DFT results

Within LAK on r2SCAN geometries, an O atom (bonded to 2 In, 1 Ga and 1 Zn; 3.99 Å from the defect) at interstitial H (charge -1; as a hydroxyl; nearest metals Zn at 2.5 Å, In at 2.5 Å, In at 2.7 Å, In at 2.8 Å and In at 3.0 Å) in amorphous oxide with a metal composition of In:Ga:Zn = 4:1:1 (remark: such values missed their lab check; a learned potential made the glass; metals trap two of the electrons, and in HSE06 such forms are almost never as stable as charge +1; includes a lasting rearrangement of the glass) is found to have a ¹⁷O QCC (C_Q) of -2.19 MHz.